Calculated properties

crystal; space group; case; method; density of states within about 0.2 eV of the Fermi level [states/eV per atom]
Nb2SiC; P4/mmm; (110) surface, 4.8 Å film; optB88-vdW; 0.533
ε-Cu3Sn; Pmmn; (100)-oriented surface, 6.4 Å film; PBE+D3(BJ); 0.390
WTiC2; R-3m; (11-20)-oriented surface, 7.6 Å film; PBEsol; 0.510
molybdenum diarsenide (MoAs2); C2/m; -; PBE; 0.344